Computed values

Q: What does PBEsol give for HfCu2 in P6/mmm (+1.5% biaxial strain in the (0001) plane) (remark: doubtful)?
A: The E_strain is 4.551 meV atom⁻¹.

Q: What does r2SCAN give for rhombohedral B2PSb in R3m ((0001) biaxial strain, ε = +4.5%)?
A: The E_strain is 54.53 meV atom⁻¹ and the half-trace of the in-plane stress tensor (compression negative) is 12.01 GPa.

Q: What does PET-OMAD-S (machine-learned potential) give for AuSn2Sb in R-3m (+2% biaxial strain in the (0001) plane)?
A: The E_strain is 3.216 meV atom⁻¹ and the half-trace of the in-plane stress tensor (compression negative) is 0.926 GPa.

Task: estimate the LDA result for monoclinic ZrTeS4 in P2/m (shear strain of +1.8% between the [100] and [010] directions).
Answer: E_strain 0.319 meV atom⁻¹ and stress in shear 0.256 GPa

Q: What does SevenNet-0 (machine-learned potential) give for cubic GaCoFeV in F-43m ((001) biaxial strain, ε = -1.6%)?
A: The E_strain is 2.239 meV atom⁻¹ and the half-trace of the in-plane stress tensor (compression negative) is -1.820 GPa.

Task: estimate the PBEsol result for SrAgO2 in C2/m (+1.2% uniaxial strain along [001]).
Answer: E_strain 0.593 meV atom⁻¹ and applied uniaxial stress (σ > 0 for tension) 1.046 GPa

Q: What does PBEsol give for rhombohedral CaNa2GeCl6 in R3 ((0001) biaxial strain, ε = -0.75%)?
A: The E_strain is 0.327 meV atom⁻¹ and the half-trace of the in-plane stress tensor (compression negative) is -0.276 GPa.

Q: What does r2SCAN-L give for rhombohedral ZnBeS2 in R3m ((0001) biaxial strain, ε = +1.6%)?
A: The E_strain is 4.270 meV atom⁻¹ and the half-trace of the in-plane stress tensor (compression negative) is 2.698 GPa.

Q: What does LDA give for scheelite-type CaMoO4 in I41/a (+1% biaxial strain in the (001) plane)?
A: The E_strain is 1.499 meV atom⁻¹ and the half-trace of the in-plane stress tensor (compression negative) is 1.917 GPa.

Q: What does HISS give for α′-InAg3 (uniaxial [111] strain of +1%, laterally clamped) (remark: doubtful: the k-mesh, or the interpolation on it, may be too coarse)?
A: The E_strain is 0.903 meV atom⁻¹ and the applied uniaxial stress (σ > 0 for tension) is 1.486 GPa.

Q: What does MACE-MPA-0 (machine-learned potential) give for trigonal ZnVCaF6 in P312 ((0001) biaxial strain, ε = +2.4%)?
A: The E_strain is 4.605 meV atom⁻¹ and the half-trace of the in-plane stress tensor (compression negative) is 2.317 GPa.

Q: What does GFN1-xTB (tight binding) give for tetragonal TiSi4C5 in I-4 ((001) biaxial strain, ε = +3.6%)?
A: The E_strain is 23.60 meV atom⁻¹ and the half-trace of the in-plane stress tensor (compression negative) is 9.138 GPa.

Q: What does SevenNet-l3i5 (machine-learned potential) give for Mn6N in P-31m (-0.8% biaxial strain in the (0001) plane)?
A: The E_strain is 0.984 meV atom⁻¹ and the half-trace of the in-plane stress tensor (compression negative) is -1.998 GPa.

Task: estimate the r2SCAN+D4 result for tetragonal Cu2SrBaS2F2 in P4mm (shear strain of +3.6% between the [110] and [001] directions).
Answer: E_strain 2.959 meV atom⁻¹ and stress in shear 1.493 GPa

Q: What does SevenNet-0 (machine-learned potential) give for rhombohedral Ga3Co4Mn in R-3m ((0001) biaxial strain, ε = -1.2%)?
A: The E_strain is 4.077 meV atom⁻¹ and the half-trace of the in-plane stress tensor (compression negative) is -4.604 GPa.

Q: What does LDA give for tungstenite (WS2) in P6_3/mmc (under uniaxial strain of +1.5% in the [11-20] direction)?
A: The E_strain is 2.763 meV atom⁻¹ and the applied uniaxial stress (σ > 0 for tension) is 3.542 GPa.

Q: What does r2SCAN give for CdSiF6 in R-3 (-1% biaxial strain in the (10-10) plane)?
A: The E_strain is 0.559 meV atom⁻¹ and the half-trace of the in-plane stress tensor (compression negative) is -0.722 GPa.

Task: estimate the r2SCAN result for orthorhombic AlKRbF5 in Pmmm (shear strain of +3% between the [010] and [100] directions).
Answer: E_strain 0.727 meV atom⁻¹ and stress in shear 0.458 GPa

Task: estimate the PBEsol result for orthorhombic CdMg2CaO4 in Cmmm ((001) biaxial strain, ε = -3%).
Answer: E_strain 18.77 meV atom⁻¹ and half-trace of the in-plane stress tensor (compression negative) -8.959 GPa

Q: What does r2SCAN give for TaRu3Ge2 in P4/mmm (+1.6% uniaxial strain along [001], other dimensions held) (remark: doubtful)?
A: The E_strain is 4.321 meV atom⁻¹.

Q: What does vdW-DF-cx give for Ba2CuO2F in R-3m (+1% biaxial strain in the (0001) plane)?
A: The E_strain is 0.819 meV atom⁻¹ and the half-trace of the in-plane stress tensor (compression negative) is 0.591 GPa.

Q: What does r2SCAN+D3(BJ)-ATM give for chalcopyrite SnMgP2 (under uniaxial strain of +3.6% in the [110] direction)?
A: The E_strain is 7.072 meV atom⁻¹ and the applied uniaxial stress (σ > 0 for tension) is 2.512 GPa.

Q: What does PET-OMAD-S+D3(BJ) (machine-learned potential) give for rhombohedral MgTe in R-3m (under uniaxial strain of -3% in the [11-20] direction)?
A: The E_strain is 2.808 meV atom⁻¹ and the applied uniaxial stress (σ > 0 for tension) is -1.020 GPa.

Q: What does vdW-DF-C09 give for monoclinic AlB3N4 in Cm (under uniaxial strain of +0.8% in the [100] direction)?
A: The E_strain is 0.334 meV atom⁻¹ and the applied uniaxial stress (σ > 0 for tension) is 1.531 GPa.

Q: What does PBEsol give for triclinic MoNbW8 in P-1 ((001) biaxial strain, ε = -1.5%)?
A: The E_strain is 12.09 meV atom⁻¹ and the half-trace of the in-plane stress tensor (compression negative) is -8.493 GPa.

Task: estimate the r2SCAN result for zircon VLuO4 (under uniaxial strain of +2.4% in the [001] direction).
Answer: E_strain 5.749 meV atom⁻¹ and applied uniaxial stress (σ > 0 for tension) 5.859 GPa

Task: estimate the PET-MAD-S 1.6 (machine-learned potential) result for cubic IrNbTaTi in F-43m ((001) in-plane biaxial strain of -1.5%, no out-of-plane cell relaxation).
Answer: E_strain 9.480 meV atom⁻¹ and half-trace of the in-plane stress tensor (compression negative) -6.394 GPa

Task: estimate the PBEsol result for tetragonal Al2CO in I-42d (under uniaxial strain of -1% in the [100] direction).
Answer: E_strain 0.292 meV atom⁻¹ and applied uniaxial stress (σ > 0 for tension) -0.771 GPa

Task: estimate the CHGNet 0.3.0 (machine-learned potential) result for A15 V3Pt in Pm-3n (+1.5% uniaxial strain along [110], other dimensions held).
Answer: E_strain 2.213 meV atom⁻¹ and applied uniaxial stress (σ > 0 for tension) 3.595 GPa

Q: What does PBEsol give for hexagonal AlSb in P6_3/mmc ((0001) biaxial strain, ε = -2%) (remark: doubtful)?
A: The E_strain is 3.019 meV atom⁻¹.

Task: estimate the PBEsol result for tetragonal Cu2LuLaO2Se2 in P4mm ((100) biaxial strain, ε = +1%).
Answer: E_strain 1.702 meV atom⁻¹ and half-trace of the in-plane stress tensor (compression negative) 1.644 GPa

Task: estimate the GFN1-xTB (tight binding) result for rhombohedral ordered Ga0.75Al0.25N in R3m (under uniaxial strain of -1.6% in the [11-20] direction).
Answer: E_strain 1.486 meV atom⁻¹ and applied uniaxial stress (σ > 0 for tension) -2.334 GPa